Q: What does transition-state theory on HSE06-D3(BJ)//r2SCAN+rVV10 with a ωB97M-V cluster correction give for the etch step (*O)2Si(CH3)2 + H2O(g) → (*O)2Si(CH3)(OH) + CH4(g) (H2O replacing CH3) on amorphous SiO2 surface bearing 4.1 Si-CH3 groups per square nanometer (Si site with initial bond lengths Si-O 1.64, 1.65 Å and Si-C 1.84, 1.85 Å, breaking the 1.85 Å bond, 1.45 nm² cell) (remark: r2SCAN+rVV10 missed its lab check on barriers; may include the release of crowding strain; one patch of a glass that a learned potential made; one site of one small amorphous model)?
A: The log₁₀[k(25 °C)/s⁻¹] for reaction from the adsorbed complex is -28.2, the log₁₀[k(250 °C)/s⁻¹] for reaction from the adsorbed complex is -11.4 and the log₁₀[k(600 °C)/s⁻¹] for reaction from the adsorbed complex is -2.5.